Q: What does r2SCAN give for the $\mathrm{O_{i}}$-$\mathrm{V_{Y}}$ associate in YSi (space group Cmcm, #63) (in a hole beside the vacant site) (remark: not checked against measurements; probably only metastable against splitting into two defects)?
A: The E$_f$ − E$_f$,min for O sites, Y-rich limit bounded by zero native defect formation energy is 5.41 eV, the E$_f$ − E$_f$,min for O sites, Si-rich limit bounded by zero native defect formation energy is 1.02 eV and the defect formation energy relative to the lowest-energy O site, with chemical potentials halfway between their extremes is 2.77 eV.

Task: estimate the LAK on r2SCAN geometries result for an O atom (bonded to 2 Ga and 1 Zn; 3.81 Å from the defect) at an O vacancy holding one H (charge +1; as H on metal; the missing O was bonded to 2 In and 1 Zn; nearest metals In at 2.1 Å, Zn at 2.5 Å, Zn at 2.6 Å, In at 2.7 Å and Zn at 3.2 Å) in amorphous multicomponent oxide with In, Ga and Zn cations in a mole ratio of 2:1:2 (remark: such values missed their lab check; a learned potential made the glass; the sign means little, as η is near 1).
Answer: ¹⁷O C_Q 4.62 MHz